We ran HISS on the (Ta_Hf + N_O) complex in monoclinic HfO2 (P2_1/c, No. 14) (oxygen site having 4 hafnium neighbours, mean distance 2.20 Å, excess of spin-up over spin-down worth 0 μB at charge 0 and 1 μB at charge -1) (remark: such values missed their lab check) and found that its vertical photoluminescence energy for electron capture at charge 0 is 0.06 eV and its Franck-Condon photoionization energy for electron release from charge -1 is 1.93 eV.